Relaxed structures from a DFT study of an adatom of Co on free-standing monolayer 1T-SnS2

They can include metastable forms and reference structures, such as a clean host or a free molecule. Learned potentials proposed many of the starting structures, and made any amorphous part.

A slab (CoS72Sn36, charge +2, net moment 3 μB), relaxed in r2SCAN+rVV10:
109
Lattice="21.931 0 0 -10.9655 18.9928 0 0 0 19" pbc="T T F"
S 1.97 1.137 7.832
S 19.989 1.124 7.831
S 10.968 16.724 7.829
S 5.52 1.068 7.98
S 9.147 1.058 8.011
S 12.789 1.058 8.008
S 16.426 1.065 7.975
S -0.002 4.202 8.023
S 3.664 4.237 7.998
S 7.322 4.233 7.997
S 10.964 4.225 8.003
S 14.605 4.231 7.987
S 18.257 4.239 7.974
S -1.822 7.384 8.027
S 1.824 7.381 8.033
S 5.484 7.392 8.019
S 9.137 7.388 8.007
S 12.79 7.387 8.002
S 16.445 7.391 8.007
S 10.962 10.537 7.995
S 14.625 10.544 8.009
S -3.653 10.554 8.028
S 0.002 10.552 8.037
S 3.655 10.553 8.033
S 7.308 10.551 8.018
S -5.485 13.727 8.029
S -1.827 13.719 8.036
S 1.829 13.718 8.036
S 5.486 13.725 8.032
S 9.131 13.704 7.995
S 12.802 13.68 7.976
S -7.338 16.901 8.04
S -3.663 16.882 8.031
S 0 16.883 8.028
S 3.661 16.881 8.026
S 7.326 16.896 8.02
Sn -10.945 18.985 8.653
Sn 3.762 0.027 9.44
Sn 18.191 0.01 9.433
Sn 16.41 3.189 9.439
Sn 20.051 3.238 9.431
Sn 12.824 15.723 9.436
Sn 7.352 0.002 9.483
Sn 10.969 0.002 9.487
Sn 14.589 0.001 9.477
Sn 1.864 3.228 9.46
Sn 5.52 3.194 9.455
Sn 9.15 3.174 9.476
Sn 12.782 3.173 9.472
Sn 7.32 6.341 9.48
Sn 10.965 6.333 9.475
Sn 14.61 6.339 9.471
Sn -3.671 6.362 9.476
Sn -0.001 6.368 9.507
Sn 3.669 6.359 9.49
Sn -5.481 9.495 9.486
Sn -1.827 9.509 9.5
Sn 1.828 9.509 9.504
Sn 5.482 9.499 9.494
Sn 9.135 9.486 9.479
Sn 12.793 9.484 9.474
Sn -7.29 12.627 9.48
Sn 7.295 12.64 9.488
Sn 10.961 12.618 9.451
Sn -3.643 12.657 9.5
Sn 0.002 12.663 9.507
Sn 3.646 12.659 9.504
Sn -5.449 15.809 9.512
Sn -1.816 15.822 9.501
Sn 1.819 15.823 9.5
Sn 5.452 15.813 9.505
Sn 9.104 15.77 9.457
S 3.632 2.092 10.9
S 7.301 2.112 10.938
S 10.968 2.113 10.948
S 14.637 2.113 10.93
S 18.314 2.091 10.884
S -1.836 5.267 10.946
S 5.477 5.267 10.945
S 9.137 5.276 10.945
S 12.797 5.276 10.94
S 16.456 5.263 10.93
S 10.967 8.445 10.944
S 14.621 8.44 10.946
S 9.145 11.619 10.942
S 12.787 11.618 10.935
S -7.317 14.769 10.95
S 10.972 14.805 10.896
S -9.107 17.921 10.93
S 5.488 17.951 10.946
S -0.001 2.155 10.963
S 1.823 5.27 10.959
S -3.656 8.44 10.96
S -0.002 8.446 10.976
S 3.654 8.442 10.968
S 7.311 8.443 10.955
S -5.482 11.605 10.962
S -1.828 11.607 10.974
S 1.828 11.609 10.976
S 5.484 11.611 10.967
S -3.65 14.77 10.977
S 0.001 14.774 10.974
S 3.653 14.775 10.975
S 7.316 14.782 10.956
S -5.482 17.946 10.952
S -1.824 17.939 10.963
S 1.83 17.942 10.961
S 9.101 17.918 10.961
Co -10.942 18.982 11.171

A slab (CoS72Sn36, charge +2, net moment 3 μB), relaxed in r2SCAN+rVV10:
109
Lattice="21.931 0 0 -10.9655 18.9928 0 0 0 19" pbc="T T F"
S 3.725 4.264 7.438
S 14.542 4.267 7.428
S 9.136 13.634 7.435
S 1.798 1.08 7.542
S 5.477 1.057 7.521
S 9.137 1.056 7.526
S 12.797 1.056 7.521
S 16.479 1.077 7.543
S 0.002 4.185 7.545
S 7.324 4.225 7.504
S 10.946 4.225 7.502
S 18.272 4.184 7.542
S -1.829 7.368 7.535
S 1.824 7.384 7.524
S 5.491 7.4 7.505
S 9.136 7.388 7.502
S 12.781 7.401 7.502
S 16.45 7.384 7.52
S -3.654 10.549 7.537
S -0.004 10.549 7.538
S 7.302 10.538 7.505
S 10.97 10.538 7.503
S 3.653 10.553 7.528
S 14.62 10.553 7.526
S -5.486 13.722 7.536
S -1.828 13.718 7.542
S 1.829 13.723 7.538
S 5.484 13.723 7.523
S 12.79 13.722 7.52
S -7.328 16.893 7.532
S -3.66 16.884 7.536
S 0.004 16.884 7.537
S 3.672 16.894 7.535
S 7.344 16.901 7.545
S 10.931 16.898 7.541
S 20.101 1.057 7.582
Sn 16.299 3.253 8.836
Sn 9.137 15.663 8.848
Sn 1.968 3.249 8.852
Sn -1.829 3.197 8.997
Sn 5.525 3.173 8.968
Sn 9.136 3.169 8.986
Sn 12.746 3.173 8.965
Sn 7.318 6.338 8.975
Sn 10.954 6.338 8.973
Sn -3.665 6.357 8.999
Sn 0.007 6.357 9.001
Sn 3.681 6.367 8.969
Sn 14.591 6.369 8.965
Sn -5.484 9.509 8.995
Sn -1.829 9.507 9.006
Sn 1.826 9.509 8.998
Sn 5.483 9.497 8.988
Sn 9.136 9.487 8.975
Sn 12.79 9.498 8.986
Sn 7.292 12.622 8.969
Sn 10.981 12.622 8.966
Sn -7.302 12.658 8.995
Sn -3.653 12.665 9.009
Sn -0.004 12.665 9.01
Sn 3.645 12.658 8.998
Sn -9.121 15.808 8.998
Sn -5.476 15.824 9.004
Sn -1.829 15.825 9.009
Sn 1.818 15.824 9.006
Sn 5.465 15.809 9.001
Sn -10.939 18.978 8.991
Sn -7.285 18.989 8.998
Sn -3.647 18.989 8.996
Sn -0.011 18.989 8.996
Sn 3.628 18.99 9
Sn 7.284 18.98 8.999
S 3.625 2.14 10.419
S 14.652 2.144 10.414
S 1.836 5.236 10.421
S 16.435 5.233 10.413
S 5.477 5.274 10.433
S 9.137 5.279 10.447
S 12.796 5.274 10.429
S 7.311 8.442 10.449
S 10.963 8.442 10.447
S 9.137 11.614 10.432
S 7.351 14.786 10.419
S 10.924 14.786 10.417
S 7.305 2.112 10.458
S 10.969 2.113 10.457
S -1.83 5.268 10.463
S -3.661 8.436 10.471
S 0.001 8.436 10.472
S 3.652 8.439 10.46
S 14.62 8.438 10.457
S -5.486 11.607 10.47
S -1.829 11.605 10.478
S 1.828 11.608 10.472
S 5.484 11.612 10.46
S 12.789 11.612 10.458
S -7.319 14.774 10.47
S -3.66 14.776 10.476
S 0.002 14.776 10.478
S 3.661 14.775 10.472
S -9.147 17.944 10.46
S -5.488 17.945 10.47
S -1.829 17.941 10.47
S 1.83 17.946 10.471
S 5.49 17.944 10.463
S -0.073 2.068 10.589
S 18.354 2.067 10.598
S 9.14 18.024 10.591
Co 20.109 1.054 11.572

A slab (CoS72Sn36, charge +2, net moment 1 μB), relaxed in r2SCAN+rVV10:
109
Lattice="21.931 0 0 -10.9655 18.9928 0 0 0 19" pbc="T T F"
S 1.939 1.119 7.833
S 19.978 1.132 7.827
S 10.97 16.734 7.828
S 5.507 1.061 7.983
S 9.142 1.055 8.026
S 12.786 1.054 8.027
S 16.42 1.062 7.988
S 0.001 4.21 8
S 3.673 4.237 7.981
S 7.32 4.225 8.006
S 10.96 4.219 8.017
S 14.6 4.227 7.997
S 18.253 4.242 7.97
S -1.822 7.389 8.012
S 1.829 7.386 8.029
S 5.486 7.389 8.023
S 9.134 7.381 8.016
S 12.786 7.382 8.008
S 16.44 7.392 8.002
S 7.306 10.545 8.025
S 10.962 10.53 7.996
S 14.622 10.542 8.003
S -3.651 10.555 8.018
S 0.008 10.557 8.035
S 3.66 10.556 8.043
S -5.478 13.722 8.016
S -1.82 13.723 8.038
S 1.837 13.723 8.05
S 5.491 13.729 8.048
S 9.13 13.689 7.988
S 12.801 13.686 7.972
S -7.32 16.889 8.005
S -3.656 16.884 8.033
S 0.006 16.885 8.046
S 3.67 16.883 8.049
S 7.336 16.897 8.039
Sn 10.95 18.983 8.703
Sn 3.73 0.002 9.42
Sn 18.202 0.027 9.442
Sn 1.865 3.229 9.418
Sn 16.411 3.191 9.448
Sn 20.054 3.24 9.424
Sn 10.969 12.616 9.448
Sn 9.124 15.749 9.443
Sn 12.832 15.747 9.427
Sn 10.966 0.001 9.505
Sn 14.593 0.004 9.496
Sn 5.511 3.182 9.454
Sn 9.145 3.169 9.49
Sn 12.78 3.171 9.486
Sn 7.317 6.335 9.489
Sn 10.963 6.329 9.486
Sn 14.61 6.339 9.474
Sn -3.672 6.364 9.466
Sn -0.005 6.37 9.491
Sn 3.667 6.357 9.485
Sn -5.481 9.497 9.478
Sn -1.826 9.51 9.491
Sn 1.828 9.51 9.506
Sn 5.484 9.496 9.502
Sn 9.136 9.482 9.485
Sn 12.794 9.482 9.475
Sn -7.291 12.631 9.469
Sn 7.3 12.635 9.495
Sn -3.643 12.656 9.493
Sn 0.004 12.664 9.512
Sn 3.651 12.66 9.519
Sn -5.452 15.804 9.496
Sn -1.815 15.821 9.51
Sn 1.824 15.824 9.52
Sn 5.464 15.816 9.527
Sn -3.626 18.99 9.489
S 3.596 2.077 10.883
S 7.284 2.106 10.946
S 14.636 2.116 10.945
S 18.304 2.108 10.888
S -1.834 5.278 10.932
S 1.816 5.254 10.943
S 5.465 5.256 10.945
S 12.796 5.276 10.95
S 16.456 5.27 10.93
S -3.655 8.442 10.95
S 10.967 8.444 10.949
S 14.623 8.442 10.945
S 9.15 11.616 10.944
S 12.792 11.615 10.931
S -7.313 14.765 10.935
S 10.977 14.796 10.89
S -5.509 17.939 10.947
S 9.163 17.95 10.928
S 10.962 2.111 10.964
S -0.053 2.162 10.962
S 9.13 5.272 10.956
S -0.002 8.443 10.968
S 3.651 8.435 10.972
S 7.309 8.438 10.962
S -5.482 11.605 10.951
S -1.829 11.605 10.97
S 1.829 11.607 10.983
S 5.489 11.608 10.978
S -3.654 14.769 10.972
S 0.001 14.772 10.985
S 3.66 14.774 10.994
S 7.335 14.785 10.964
S -9.124 17.866 10.962
S -1.835 17.938 10.975
S 1.833 17.942 10.98
S 5.508 17.953 10.964
Co 0.047 0.029 11.173

A slab (CoS72Sn36, charge +2, net moment 3 μB), relaxed in r2SCAN+rVV10:
109
Lattice="21.931 0 0 -10.9655 18.9928 0 0 0 19" pbc="T T F"
S 1.914 1.105 7.542
S 20.017 1.106 7.537
S 10.967 16.783 7.54
S 5.52 1.072 7.629
S 16.41 1.073 7.625
S 3.689 4.244 7.629
S 7.332 4.233 7.646
S 14.598 4.234 7.644
S 18.242 4.246 7.626
S 10.966 10.526 7.645
S 9.135 13.676 7.627
S 12.797 13.677 7.628
S 9.145 1.054 7.669
S 12.785 1.054 7.667
S 0.001 4.175 7.7
S 10.965 4.223 7.657
S -1.82 7.376 7.69
S 1.821 7.376 7.69
S 5.486 7.393 7.668
S 9.14 7.385 7.658
S 12.792 7.386 7.657
S 16.446 7.394 7.667
S 0.001 10.55 7.699
S 7.306 10.546 7.668
S 14.626 10.546 7.668
S -3.652 10.553 7.691
S 3.654 10.553 7.691
S -5.488 13.729 7.691
S -1.829 13.718 7.7
S 1.83 13.718 7.699
S 5.489 13.729 7.689
S -7.35 16.906 7.702
S -3.667 16.882 7.691
S 0 16.88 7.691
S 3.668 16.882 7.689
S 7.352 16.906 7.699
Sn -0.002 0.001 8.63
Sn 3.743 0.043 9.08
Sn 7.343 0.002 9.139
Sn 10.966 0 9.146
Sn 14.588 0.002 9.136
Sn 18.188 0.044 9.073
Sn 1.909 3.22 9.078
Sn 5.533 3.195 9.101
Sn 9.153 3.172 9.129
Sn 12.779 3.172 9.128
Sn 16.398 3.195 9.097
Sn 20.022 3.221 9.074
Sn 7.323 6.341 9.129
Sn 10.966 6.331 9.13
Sn 14.609 6.341 9.128
Sn -3.672 6.359 9.137
Sn 3.673 6.359 9.138
Sn -5.482 9.497 9.146
Sn 5.483 9.497 9.146
Sn 9.136 9.481 9.129
Sn 12.796 9.481 9.129
Sn -7.295 12.633 9.138
Sn 7.296 12.633 9.137
Sn 10.966 12.604 9.099
Sn 9.132 15.73 9.076
Sn 12.8 15.73 9.078
Sn 0.001 6.354 9.168
Sn -1.826 9.505 9.163
Sn 1.827 9.505 9.163
Sn -3.647 12.659 9.163
Sn 0.001 12.662 9.171
Sn 3.648 12.659 9.162
Sn -5.463 15.816 9.17
Sn -1.82 15.823 9.163
Sn 1.822 15.823 9.162
Sn 5.464 15.817 9.167
S 0 2.04 10.522
S -9.198 17.973 10.525
S 9.202 17.975 10.52
S 3.646 2.106 10.555
S 7.303 2.114 10.592
S 10.966 2.113 10.606
S 14.63 2.114 10.589
S 18.286 2.105 10.55
S -1.833 5.246 10.599
S 1.833 5.247 10.6
S 5.482 5.268 10.591
S 9.137 5.275 10.598
S 12.795 5.275 10.597
S 16.45 5.267 10.589
S -3.655 8.437 10.621
S 0 8.436 10.636
S 3.656 8.437 10.621
S 7.313 8.441 10.606
S 10.966 8.443 10.597
S 14.619 8.44 10.606
S -5.486 11.609 10.622
S -1.829 11.606 10.636
S 1.83 11.606 10.635
S 5.488 11.609 10.621
S 9.146 11.613 10.59
S 12.786 11.612 10.591
S -7.339 14.782 10.601
S -3.659 14.775 10.637
S 0.001 14.775 10.635
S 3.661 14.776 10.635
S 7.34 14.783 10.599
S 10.966 14.784 10.553
S -1.83 17.941 10.622
S 1.833 17.941 10.621
S -5.505 17.958 10.602
S 5.508 17.958 10.598
Co 0.002 0.002 11.463

A slab (CoS72Sn36, net moment 1 μB), relaxed in r2SCAN+rVV10:
109
Lattice="21.931 0 0 -10.9655 18.9928 0 0 0 19" pbc="T T F"
S 1.998 1.156 7.901
S 19.958 1.157 7.897
S 10.979 16.706 7.896
S 16.448 1.045 8.137
S 9.137 1.056 8.146
S 12.794 1.054 8.14
S 0.007 4.245 8.107
S 3.655 4.226 8.149
S 7.306 4.217 8.147
S 10.96 4.217 8.139
S 14.615 4.217 8.124
S 18.266 4.236 8.105
S -1.823 7.397 8.107
S 1.836 7.394 8.128
S 5.484 7.384 8.143
S 9.133 7.382 8.138
S 12.788 7.383 8.124
S 16.443 7.388 8.111
S 10.96 10.547 8.123
S 14.62 10.546 8.111
S -3.652 10.553 8.107
S 0.008 10.557 8.116
S 3.661 10.553 8.13
S 7.311 10.552 8.138
S -5.47 13.715 8.109
S -1.819 13.721 8.118
S 1.832 13.72 8.126
S 5.482 13.717 8.135
S 9.129 13.72 8.135
S 12.803 13.699 8.106
S -7.284 16.874 8.108
S -3.644 16.885 8.131
S 0.004 16.886 8.133
S 3.654 16.881 8.137
S 7.293 16.872 8.125
S 5.488 1.05 8.151
Sn 0.01 0.005 8.714
Sn 10.967 -0.001 9.606
Sn -1.833 3.204 9.559
Sn 1.813 3.181 9.604
Sn 5.479 3.163 9.613
Sn 9.136 3.164 9.612
Sn 12.792 3.165 9.601
Sn 16.446 3.167 9.584
Sn -3.657 6.349 9.575
Sn 3.654 6.338 9.611
Sn 7.309 6.329 9.611
Sn 10.964 6.329 9.599
Sn 14.62 6.331 9.586
Sn 0 6.351 9.588
Sn -5.48 9.497 9.575
Sn -1.825 9.503 9.574
Sn 1.831 9.503 9.591
Sn 5.483 9.497 9.604
Sn 9.137 9.495 9.6
Sn 12.793 9.494 9.586
Sn -7.295 12.651 9.577
Sn -3.648 12.66 9.576
Sn 0.004 12.664 9.584
Sn 3.656 12.662 9.597
Sn 7.305 12.661 9.607
Sn 10.966 12.658 9.584
Sn -9.107 15.802 9.559
Sn -5.465 15.817 9.59
Sn -1.82 15.826 9.593
Sn 1.829 15.827 9.598
Sn 5.476 15.823 9.609
Sn 9.125 15.831 9.6
Sn -7.305 18.97 9.606
Sn -3.65 18.988 9.614
Sn 3.653 18.988 9.609
Sn 7.31 18.979 9.603
S 18.304 2.121 11.026
S -1.841 5.311 11.038
S 16.451 5.278 11.045
S 14.625 8.443 11.047
S -3.658 8.452 11.042
S -5.474 11.598 11.043
S -1.826 11.607 11.045
S 12.797 11.607 11.045
S -7.286 14.742 11.04
S 10.988 14.79 11.025
S 9.155 17.942 11.05
Co 0.078 0.052 11.084
S 3.625 2.095 11.057
S 7.305 2.109 11.079
S 10.968 2.111 11.073
S 14.628 2.116 11.064
S -0.059 2.23 11.104
S 1.822 5.296 11.065
S 5.479 5.272 11.078
S 9.141 5.277 11.073
S 12.796 5.278 11.06
S 3.654 8.448 11.069
S 7.312 8.443 11.071
S 10.969 8.442 11.06
S -0.002 8.455 11.052
S 1.826 11.609 11.058
S 5.481 11.603 11.069
S 9.146 11.609 11.062
S -3.644 14.762 11.054
S 0.002 14.769 11.059
S 3.65 14.768 11.068
S 7.297 14.762 11.072
S -9.077 17.83 11.096
S -5.469 17.922 11.068
S -1.822 17.932 11.072
S 1.824 17.937 11.071
S 5.468 17.931 11.073

A slab (CoS72Sn36, net moment 3 μB), relaxed in r2SCAN+rVV10:
109
Lattice="21.931 0 0 -10.9655 18.9928 0 0 0 19" pbc="T T F"
S 2.012 1.161 7.812
S 19.919 1.161 7.816
S 10.965 16.67 7.815
S 5.5 1.057 7.995
S 9.147 1.058 8.005
S 12.787 1.058 8.007
S 16.433 1.056 8.001
S 0 4.233 7.998
S 3.665 4.235 7.995
S 7.319 4.226 8
S 10.967 4.22 8.007
S 14.614 4.225 8.002
S 18.267 4.234 7.998
S -1.822 7.396 8.002
S 1.824 7.396 8.002
S 5.49 7.393 8.005
S 9.138 7.388 8.007
S 12.795 7.387 8.007
S 16.443 7.392 8.006
S 7.309 10.545 8.007
S 10.966 10.544 8.002
S 14.623 10.544 8.006
S -3.655 10.552 8.005
S 0.001 10.553 8.005
S 3.657 10.552 8.006
S -5.472 13.717 8.002
S -1.826 13.717 8.005
S 1.828 13.717 8.007
S 5.473 13.718 8.005
S 9.131 13.703 8
S 12.801 13.703 7.997
S -7.299 16.876 7.998
S -3.648 16.874 8.001
S 0.001 16.883 8.006
S 3.651 16.874 8.006
S 7.3 16.877 8.003
Sn 0.001 0 8.705
Sn 10.966 0 9.474
Sn -1.839 3.193 9.454
Sn 1.84 3.193 9.452
Sn 5.495 3.173 9.458
Sn 9.141 3.167 9.473
Sn 12.791 3.167 9.475
Sn 16.437 3.173 9.463
Sn -3.659 6.344 9.472
Sn 0.001 6.35 9.474
Sn 3.66 6.344 9.471
Sn 7.313 6.333 9.473
Sn 10.966 6.331 9.474
Sn 14.619 6.333 9.475
Sn -5.482 9.497 9.473
Sn -1.827 9.501 9.47
Sn 1.829 9.501 9.471
Sn 5.483 9.497 9.474
Sn 9.138 9.494 9.475
Sn 12.794 9.494 9.474
Sn 10.966 12.648 9.462
Sn -7.301 12.653 9.471
Sn -3.651 12.66 9.47
Sn 0.001 12.662 9.472
Sn 3.652 12.66 9.473
Sn 7.302 12.653 9.474
Sn -9.119 15.804 9.453
Sn -5.466 15.819 9.473
Sn -1.823 15.826 9.47
Sn 1.824 15.826 9.473
Sn 5.467 15.819 9.478
Sn 9.121 15.804 9.457
Sn -7.279 18.989 9.451
Sn -3.641 18.991 9.47
Sn 3.643 18.991 9.475
Sn 7.282 18.99 9.457
S 3.641 2.102 10.903
S 7.309 2.118 10.935
S 10.965 2.111 10.941
S 14.623 2.118 10.939
S 18.292 2.103 10.908
S -1.829 5.29 10.933
S 1.831 5.289 10.932
S 5.488 5.271 10.936
S 9.137 5.275 10.939
S 12.795 5.276 10.94
S 16.444 5.272 10.938
S -3.656 8.449 10.94
S 3.658 8.448 10.94
S 7.311 8.441 10.941
S 10.966 8.443 10.94
S 14.622 8.442 10.941
S 0.001 8.45 10.941
S -5.477 11.602 10.94
S -1.828 11.607 10.939
S 1.829 11.606 10.94
S 5.478 11.602 10.942
S 9.146 11.605 10.938
S 12.787 11.605 10.937
S -7.299 14.764 10.932
S -3.647 14.768 10.94
S 0 14.773 10.94
S 3.647 14.768 10.944
S 7.301 14.764 10.936
S 10.967 14.789 10.907
S -5.469 17.934 10.931
S -1.821 17.936 10.94
S 1.821 17.936 10.942
S 5.47 17.934 10.937
S 0.001 2.229 10.968
S -9.033 17.879 10.968
S 9.039 17.88 10.971
Co 0.003 0.002 11.188

A slab (CoS72Sn36, charge +1, net moment 2 μB), relaxed in r2SCAN+rVV10:
109
Lattice="21.931 0 0 -10.9655 18.9928 0 0 0 19" pbc="T T F"
S 1.948 1.122 7.824
S 19.988 1.123 7.818
S 10.969 16.746 7.823
S 5.496 1.056 7.966
S 9.14 1.057 7.971
S 12.789 1.058 7.966
S 16.436 1.058 7.955
S 0.002 4.223 7.974
S 3.665 4.23 7.96
S 7.317 4.224 7.964
S 10.965 4.222 7.968
S 14.614 4.226 7.961
S 18.268 4.232 7.957
S -1.826 7.389 7.97
S 1.828 7.388 7.969
S 5.487 7.387 7.966
S 9.14 7.386 7.968
S 12.793 7.387 7.97
S 16.445 7.39 7.969
S 7.313 10.548 7.966
S 10.968 10.545 7.965
S 14.621 10.55 7.974
S -3.657 10.553 7.973
S -0.001 10.552 7.969
S 3.657 10.551 7.965
S -5.481 13.718 7.979
S -1.829 13.718 7.973
S 1.827 13.717 7.967
S 5.482 13.717 7.966
S 9.136 13.704 7.959
S 12.8 13.706 7.967
S -7.307 16.882 7.985
S -3.656 16.881 7.978
S -0.002 16.884 7.969
S 3.654 16.881 7.966
S 7.31 16.881 7.972
Sn 0.001 0 8.736
Sn 10.966 -0.001 9.437
Sn -1.85 3.216 9.423
Sn 1.852 3.216 9.427
Sn 5.503 3.178 9.427
Sn 9.145 3.169 9.438
Sn 12.788 3.169 9.435
Sn 16.429 3.177 9.421
Sn 7.317 6.335 9.436
Sn 10.966 6.331 9.437
Sn 14.616 6.335 9.436
Sn -3.663 6.352 9.436
Sn 0.001 6.36 9.443
Sn 3.664 6.352 9.436
Sn -5.481 9.497 9.441
Sn -1.827 9.505 9.437
Sn 1.829 9.505 9.434
Sn 5.483 9.497 9.433
Sn 9.138 9.49 9.436
Sn 12.794 9.49 9.44
Sn -7.296 12.644 9.445
Sn 7.297 12.644 9.434
Sn 10.966 12.639 9.427
Sn -3.647 12.658 9.443
Sn 0.001 12.662 9.435
Sn 3.649 12.658 9.432
Sn -9.106 15.782 9.435
Sn -1.819 15.824 9.441
Sn 1.821 15.824 9.434
Sn 5.458 15.813 9.439
Sn 9.106 15.781 9.425
Sn -7.253 18.988 9.434
Sn -3.632 18.99 9.443
Sn 3.633 18.99 9.432
Sn 7.256 18.988 9.422
Sn -5.457 15.813 9.454
S 3.633 2.1 10.874
S 7.306 2.111 10.902
S 10.967 2.109 10.904
S 14.628 2.109 10.895
S 18.298 2.097 10.867
S -0.001 2.191 10.909
S -1.831 5.292 10.903
S 1.833 5.294 10.904
S 5.479 5.273 10.899
S 9.137 5.276 10.903
S 12.795 5.275 10.903
S 16.453 5.27 10.897
S -3.654 8.446 10.907
S 3.656 8.448 10.903
S 7.309 8.443 10.902
S 10.965 8.443 10.904
S 14.622 8.441 10.907
S 0.002 8.451 10.908
S -5.477 11.603 10.913
S -1.823 11.607 10.908
S 1.828 11.608 10.903
S 5.478 11.604 10.902
S 9.139 11.613 10.898
S 12.79 11.612 10.904
S -7.298 14.76 10.914
S -3.644 14.767 10.916
S 0.003 14.77 10.906
S 3.648 14.767 10.905
S 7.298 14.76 10.902
S 10.963 14.798 10.874
S -9.071 17.9 10.915
S -5.465 17.935 10.914
S -1.82 17.936 10.91
S 1.825 17.935 10.903
S 5.467 17.934 10.9
S 9.068 17.899 10.907
Co -0.003 0.002 11.182

A slab (CoS72Sn36, charge +2, net moment 3 μB), relaxed in HSE06:
109
Lattice="21.9573 0 0 -10.9787 19.0156 0 0 0 19" pbc="T T F"
S 3.739 4.27 7.393
S 14.561 4.271 7.39
S 9.151 13.642 7.39
S 5.48 1.053 7.493
S 9.15 1.053 7.489
S 12.821 1.054 7.49
S 16.519 1.072 7.545
S -0.007 4.174 7.55
S 7.338 4.226 7.462
S 10.964 4.226 7.461
S 18.311 4.174 7.545
S -1.827 7.367 7.514
S 1.824 7.386 7.492
S 5.5 7.408 7.461
S 9.151 7.394 7.458
S 12.801 7.408 7.461
S 16.477 7.387 7.489
S 7.314 10.549 7.461
S 10.988 10.548 7.461
S -3.653 10.559 7.504
S -0.003 10.558 7.503
S 3.659 10.565 7.489
S 14.643 10.565 7.488
S -5.489 13.74 7.504
S -1.828 13.733 7.507
S 1.834 13.74 7.502
S 5.494 13.743 7.49
S 12.808 13.743 7.49
S -7.34 16.916 7.515
S -3.665 16.901 7.504
S 0.009 16.901 7.503
S 3.685 16.916 7.513
S 7.36 16.936 7.546
S 10.942 16.937 7.546
S 1.784 1.073 7.55
S 20.131 1.056 7.619
Sn 1.99 3.26 8.798
Sn 16.312 3.26 8.79
Sn 9.151 15.663 8.791
Sn 5.54 3.175 8.914
Sn 9.151 3.17 8.931
Sn 12.761 3.175 8.913
Sn 7.331 6.344 8.916
Sn 10.97 6.344 8.916
Sn 3.692 6.377 8.914
Sn 14.61 6.377 8.912
Sn -5.487 9.518 8.944
Sn 1.831 9.518 8.944
Sn 5.492 9.507 8.93
Sn 9.151 9.495 8.916
Sn 12.809 9.507 8.93
Sn 7.302 12.631 8.913
Sn 11 12.631 8.912
Sn -7.307 12.671 8.944
Sn 3.652 12.671 8.944
Sn -3.648 19.009 8.945
Sn -0.007 19.009 8.944
Sn -1.829 3.191 9.022
Sn -3.668 6.361 8.964
Sn 0.012 6.361 8.967
Sn -1.828 9.516 8.96
Sn -3.654 12.678 8.959
Sn -0.001 12.678 8.957
Sn -9.132 15.826 8.965
Sn -5.48 15.841 8.961
Sn -1.828 15.842 8.958
Sn 1.824 15.841 8.959
Sn 5.477 15.826 8.964
Sn -10.958 19.003 9.023
Sn -7.293 19.012 8.968
Sn 3.637 19.012 8.964
Sn 7.302 19.004 9.021
S 7.32 2.115 10.39
S 10.982 2.114 10.389
S 3.639 2.152 10.359
S 14.665 2.152 10.354
S 1.855 5.243 10.359
S 16.447 5.241 10.353
S -1.83 5.286 10.429
S 5.491 5.281 10.359
S 9.151 5.284 10.374
S 12.812 5.281 10.358
S -3.664 8.448 10.41
S 0.008 8.448 10.412
S 3.663 8.449 10.389
S 7.323 8.45 10.373
S 10.978 8.449 10.373
S 14.639 8.448 10.388
S -5.49 11.619 10.403
S -1.827 11.618 10.412
S 1.834 11.619 10.403
S 5.494 11.62 10.389
S 9.151 11.621 10.358
S 12.808 11.62 10.388
S -7.323 14.785 10.411
S -3.659 14.791 10.413
S 0.004 14.79 10.411
S 3.667 14.785 10.41
S 7.368 14.79 10.355
S 10.934 14.789 10.354
S -9.145 17.955 10.43
S -5.486 17.965 10.413
S -1.828 17.961 10.403
S 1.831 17.965 10.41
S 5.487 17.956 10.428
S -0.065 2.075 10.593
S 18.361 2.075 10.589
S 9.148 18.031 10.59
Co 20.126 1.055 11.61
